crystal	case	method	remark	O K-edge XANES peak energy (peak 5 of 5) [eV]
amorphous phase of InGaZnO4 (270 K/ps quench)	O atom (neighbours Zn at 1.93 Å (which has 3 O), Zn at 2.02 Å (4 O), In at 2.10 Å (5 O), In at 2.25 Å (6 O); 2.25 Å from the defect) at an O vacancy (charge +2; the missing O was bonded to 1 In and 3 Zn; nearest metals Zn at 1.9 Å, Zn at 2.1 Å, In at 2.6 Å, Zn at 2.9 Å and Ga at 3.3 Å), broadened by 1 eV, energy scale aligned to the experimental peak of ZnO	r²SCAN with half a core hole	such values missed their lab check; a learned potential made the glass; includes a lasting rearrangement of the glass	542.4
amorphous In-Ga oxide (In:Ga = 3:1)	O atom (of a hydroxyl; neighbours In at 2.13 Å (which has 6 O), Ga at 2.20 Å (5 O), In at 2.25 Å (6 O); H at 0.974 Å; 0.97 Å from the defect) at interstitial H (charge +1; as a hydroxyl; nearest metals Ga at 2.2 Å, In at 2.6 Å, In at 2.6 Å, In at 2.7 Å and In at 2.7 Å), 1 eV broadening, energy scale calibrated to ZnO's measured peak	r²SCAN with half a core hole	such values missed their lab check; a learned potential made the glass	546.3
amorphous InGaO_x (In/Ga = 1/5)	O atom (neighbours Ga at 1.85 Å (which has 4 O), Ga at 1.90 Å (5 O), In at 2.10 Å (6 O); 2.37 Å from the defect) at an O vacancy (charge +2; the missing O was bonded to 1 In and 2 Ga; nearest metals In at 2.3 Å, Ga at 2.5 Å, Ga at 2.9 Å, Ga at 3.1 Å and Ga at 3.3 Å), broadened by 1 eV, energy scale aligned to the experimental peak of ZnO	r²SCAN with half a core hole	such values missed their lab check; a learned potential made the glass; includes a lasting rearrangement of the glass	542.9
amorphous InGaO_x (In/Ga = 2/1)	O atom (neighbours Ga at 1.92 Å (which has 5 O), In at 2.04 Å (5 O), In at 2.13 Å (5 O)), no defects, quench #3, broadening = 1 eV, energy calibrated to expt. ZnO peak	LAK with a full core hole on r²SCAN geometries	such values missed their lab check; a learned potential made the glass	544.9
amorphous Ga-Zn oxide (Ga:Zn = 1:5)	O atom (neighbours Zn at 1.82 Å (which has 3 O), Zn at 2.00 Å (4 O), Zn at 2.06 Å (4 O), Zn at 2.16 Å (4 O); 2.46 Å from the defect) at an O vacancy (charge +2; the missing O was bonded to 4 Zn; nearest metals Zn at 2.1 Å, Zn at 2.3 Å, Zn at 2.3 Å, Zn at 2.4 Å and Zn at 2.9 Å), 1 eV broadening, energy scale calibrated to ZnO's measured peak	LAK with a full core hole on r²SCAN geometries	such values missed their lab check; a learned potential made the glass	545.2